Within DFT (r2SCAN), an O atom (bonded to 1 In, 1 Ga and 1 Zn; to 2 In, 1 Ga and 1 Zn without the defect; 1.90 Å from the defect) at an O vacancy (charge 0; the missing O was bonded to 1 In, 1 Ga and 2 Zn; nearest metals Zn at 2.1 Å, Ga at 2.2 Å, In at 2.3 Å, Zn at 2.4 Å and Zn at 3.0 Å) in amorphous InGaZnO4 of low density (4.75 g/cm³) (remark: not checked against measurements; a learned potential made the glass; with the core hole its sign may differ) is found to have an O 1s BE shift (initial state only) vs. mean O BE of the defect-free film of -0.48 eV and an O 1s binding energy shift without final-state effects, relative to the same atom in the absence of the defect of -0.41 eV.